First-principles data

| compound | space group | theory | result |
|---|---|---|---|
| La3Ir4Si4 | Immm | r²SCAN | enthalpy of formation -1.1 eV per atom |
| monoclinic ThLi2K2Te4 | C2/m | r2SCAN+rVV10 shifted to the HSE06 gap | long-wavelength limit of the optical refractive index n_∞ 2.43; optical permittivity ε_opt 5.91; real refractive index (589 nm) 2.78; long-wavelength birefringence 0.086; Δn(589 nm) 0.158; E_onset (direct absorption, α = 1/μm) 2.16 eV |
| monoclinic ZrCu2RbCsSe4 | P2 | r2SCAN+rVV10 | calculated energy gap 2.0 eV |
| CaHf2N3 | Immm | r²SCAN | shortest Hf–N distance 2.04 Å; shortest Ca–N distance 2.80 Å |